## InGaZnO4 quenched into the amorphous state at 270 K ps⁻¹, Zn atom (bonded to 4 O; 3.61 Å from the defect) at an O vacancy holding one H (charge -1; as H on metal; the missing O was bonded to 1 In and 3 Zn; nearest metals In at 1.6 Å, In at 1.8 Å, Zn at 2.0 Å, Zn at 3.6 Å and In at 3.9 Å)
LAK on r2SCAN geometries results
remark: such values missed their lab check; a learned potential made the glass; metals trap two of the electrons, and in HSE06 such forms are almost never as stable as charge +1; includes a lasting rearrangement of the glass
quadrupole coupling C_Q of ⁶⁷Zn: 42.5 MHz